{"compound": "a-InGaZnO₄ (cooling rate 3 K/ps)", "system": "O atom (bonded to 2 In and 1 Zn; 3.77 Å from the defect) at interstitial H (charge -1; as H on metal; nearest metals In at 1.8 Å, Ga at 2.1 Å, Ga at 2.6 Å, Ga at 2.8 Å and Ga at 2.8 Å)", "method": "HSE06 on r²SCAN geometries", "remark": "such values missed their lab check; a learned potential made the glass; usually not the lowest form at this charge; includes a lasting rearrangement of the glass; the sign means little, as η is near 1", "¹⁷O QCC (C_Q) [MHz]": 4.72}
{"compound": "a-SiO₂ (4.1 OH/nm²)", "system": "reaction [C5H9O2]* + HfCl4 → Cl* + [C5H9O2]HfCl3 at a full inhibitor layer of pivalic acid (bound by tBuCOOH + OH* → C5H9O2* + H2O; 2.8 per nm²), A = 1.45 nm², P = 10 Pa", "method": "transition-state theory on rev-vdW-DF2//r²SCAN+rVV10", "remark": "not checked against measurements; a higher saddle may lie on the way; one patch of a glass that a learned potential made; the slab has a lower form; with estimated vibrations", "log10 of the forward rate constant from the adsorbed state (s⁻¹) at 250 °C": 2.8}